Computed values

1. zinc-blende gallium antimonide (F-43m), Ag_Ga defect: r2SCAN+rVV10 Ag–Sb nearest-neighbour bond length for charge -1 2.63 Å, silver displacement from the lattice site in the -1 charge state 0.02 Å, Ag–Sb nearest-neighbour bond length for charge -2 2.62 Å, silver displacement from the lattice site in the -2 charge state 0.01 Å